[DFT-r2SCAN] Rh6Nb7 (R-3m, rhombohedral): enthalpy of formation = -0.42 eV/atom
[DFT-PBEsol] InPd12Sc3 (P4/mmm, tetragonal): enthalpy of formation = -0.76 eV/atom
[BEEF-vdW] ordered Y2AgIn0.5Ga0.5 (R-3m, rhombohedral) (remark: doubtful: it includes the strain energy of another functional's geometry): enthalpy of formation = -0.44 eV/atom
[optB88-vdW] RbTeS2 (P1, triclinic): enthalpy of formation = -0.64 eV/atom
[PET-OMAD-S (machine-learned potential)] WNb2Ge6 (C222, orthorhombic): enthalpy of formation = -0.30 eV/atom
[MACE-MPA-0 (machine-learned potential)] ZnCu4La5 (P4/mmm, tetragonal): enthalpy of formation = -0.18 eV/atom
[r2SCAN+D3(BJ)] Zr3Se (I-4, tetragonal): enthalpy of formation = -0.83 eV/atom
[DFT-PBEsol] Al4Ni2HfY (Amm2, orthorhombic): enthalpy of formation = -0.62 eV/atom
[r2SCAN+D3(BJ)-ATM] ordered Ga0.4Al0.6N (C2/m, monoclinic): enthalpy of formation = -0.98 eV/atom
[r2SCAN+rVV10] Sn3Ni2RhSc3 (P-62m, hexagonal): enthalpy of formation = -0.77 eV/atom
[LAK] Zr12AlGaO2 (R-3) (remark: doubtful: it includes the strain energy of another functional's geometry): enthalpy of formation = -0.81 eV/atom
[DFT-r2SCAN] PtPdZr2Ge2 (Pmc2_1, orthorhombic): enthalpy of formation = -1.02 eV/atom
[PET-MAD-S 1.6 (machine-learned potential)] Zr5InN4 (C2/m, monoclinic): enthalpy of formation = -1.07 eV/atom
[DFT-r2SCAN] ordered Ba0.75Sr0.25CaSn (Pm, monoclinic): enthalpy of formation = -0.82 eV/atom
[DFT-r2SCAN] NiLaGe3 (I4mm, tetragonal): enthalpy of formation = -0.64 eV/atom
[MACE-MPA-0 (machine-learned potential)] AlCu3Co2Ni6 (Immm, orthorhombic): enthalpy of formation = -0.08 eV/atom
[DFT (LDA)] PtZrSi (Pnma, orthorhombic) (remark: doubtful: it includes the strain energy of another functional's geometry): enthalpy of formation = -1.22 eV/atom
[DFT-HSE06] Pd3Fe2Mn2 (Imm2, orthorhombic) (remark: doubtful: it includes the strain energy of another functional's geometry): enthalpy of formation = 0.05 eV/atom
[r2SCAN+SOC] CuAu3 (P6_3/mmc, hexagonal) (remark: doubtful: it includes the strain energy of another functional's geometry): enthalpy of formation = -0.03 eV/atom; vs expt.: CuAu3 (phase not stated): formation enthalpy -16.1 kJ/mol, or -0.0417 eV/atom (298 K)
[PET-OMat-S (machine-learned potential)] V5Ti (Cmmm, orthorhombic): enthalpy of formation = 0.05 eV/atom
[PET-OMat-S (machine-learned potential)] Fe2La3N3P2 (I4/mmm, tetragonal): enthalpy of formation = -1.25 eV/atom
[PET-OMat-S (machine-learned potential)] Hf3ZrNi4Ga2BiSb (C2): enthalpy of formation = -0.57 eV/atom
[DFT-r2SCAN] Mo2Cu3O9 (P-1, triclinic): enthalpy of formation = -1.52 eV/atom
[BLYP+D3(BJ)] ordered RbMg0.5Cd0.5F3 (Fm-3m, cubic) (remark: doubtful: it includes the strain energy of another functional's geometry): enthalpy of formation = -3.16 eV/atom
[DFT-HSE06] SrMg5P4 (P-3m1): enthalpy of formation = -0.91 eV/atom
[DFT-r2SCAN] RuMn7Ta4Hf4 (P-43m, cubic): enthalpy of formation = -0.14 eV/atom
[DFT-PBEsol] Ni2Co10RhIr (Pm, monoclinic): enthalpy of formation = 0.07 eV/atom
[DFT-PBEsol] ordered AgAl0.25Ga0.75Te2 (Cm, monoclinic): enthalpy of formation = -0.18 eV/atom
[DFT (LDA)] CdBeSe2 (Pna2_1, orthorhombic) (remark: doubtful: it includes the strain energy of another functional's geometry): enthalpy of formation = -0.65 eV/atom
[DFT-HSE06] NiLaO6I (P312, trigonal): enthalpy of formation = -1.59 eV/atom
[DFT-r2SCAN] Fe2Si (P-62m, hexagonal): enthalpy of formation = -0.22 eV/atom; vs expt.: Fe2Si (phase not stated): formation enthalpy -0.269 eV/atom
[rev-vdW-DF2] Mo2Sn2SeS7 (Pm): enthalpy of formation = -0.44 eV/atom